Simulation summary

| crystal | symmetry | functional | result |
|---|---|---|---|
| cubic MgPt6Zn intermetallic | Fm-3m | PET-OMAD-S (machine-learned potential) | formation enthalpy -0.44 eV atom⁻¹ |
| monoclinic LiSePS | Pm | PET-OMAD-S (machine-learned potential) | compression modulus 34 GPa |